Compound	Space group	Functional	Softest optical mode frequency at q = 0 (negative if unstable) [cm-1]
C3GeSi10	R3m	SevenNet-l3i5 (machine-learned potential)	56.58
Mg2MoN3	C2/c	GGA-PBEsol	-123.8
lutecium	P6_3/mmc	vdW-DF2	67.63
MgRePd6	I4mm	PET-OMat-S (machine-learned potential)	98.34
Ta2Ir5RuC4	I4/mmm	MACE-MPA-0 (machine-learned potential)	-249.5
YRuZn4	F-43m	HSE	98.32
Ba2Ti2SnO8	C2/m	LC-ωPBE	-90.81
ZrAs2O6F2	P-3m1	SevenNet-0+D3(BJ) (machine-learned potential)	-31.06
Sr5S4Se	C2/m	MACE-MPA-0 (machine-learned potential)	73.37
LiZr4TiGe4	P4/m	GGA-PBEsol	107.7
GaSeF	P6_3mc	PET-MAD-S 1.6 (machine-learned potential)	-66.35
Ba4W2SO7	C2/m	PET-MAD-S 1.6 (machine-learned potential)	73.91